A neutral Ta vacancy (15-fold site) in Ta4Rh3 in P6/mmm (28-atom cell) was studied in AM05, where its DOS within ~0.4 eV of E_F equals 0.741 states/eV per atom. Within DFT-PBEsol, a (110) film of TbPd2Sn (about 10 Å thick) is found to have a net spin moment of 1.48 μB/atom. Within hybrid DFT (HSE06), Sc4RhPd2Au in No. 166 is found to have a DOS within ~0.2 eV of E_F of 0.483 states/eV per atom. Within DFT (r2SCAN), Fe4Pd3Pt2 in No. 44 (remark: doubtful: the cells may differ in a second way, such as a distortion that only some of them made, so their differences needn't come from the stated change) is found to have a net spin moment of 1.60 μB/atom.